a bilayer of MoSSe (S-Mo-Se from the bottom) on MoSSe (Se-Mo-S from the bottom) sliding from AbA BcB to AbA CaC stacking, sites lettered from the bottom, anions in capitals by LDA (remark: not checked against measurements) → lattice parameter fixed to that of the isolated monolayer 3.182 Å, change in the electrostatic potential step (top vacuum minus bottom vacuum) 202.1 mV, 2D ferroelectric polarization (half the magnitude of the out-of-plane dipole change per area on switching) 0.895 pC/m, energy barrier to lateral sliding of the layers 21.28 meV per unit cell, area-normalised energy barrier to interlayer sliding 2.428 meV/Å², max. interlayer shear stress 678 MPa
S-for-Rh substitution at the coincidence-site-lattice interface of RhAl(110) with O-terminated α-quartz SiO2(0001), one impurity atom per 1.25 nm², near-coincidence match of 10:6 surface cells, in-plane rotation 0°, misfit accommodated by straining SiO2 0.9% and -1.1% by r2SCAN (remark: this method missed its lab check; an idealized interface, with no sites tried inside the SiO2; the partner has distorted; the fracture surfaces are metastable; the conductor would break within itself first; the bare oxygen-rich face may have a lower form) → change in Griffith work of interfacial separation per solute atom (Rice-Wang, negative if embrittling), solute on the RhAl fracture surface -0.72 eV, change in interfacial work of separation ΔW_sep per area, solute on the RhAl side after fracture -0.09 J m-2